{"formula": "Nb8Rh", "sg": "No. 69", "xc": "r2SCAN+SOC", "D(E) averaged from about 0.2 eV below to about 0.2 eV above E_F [states/eV per atom]": 0.883}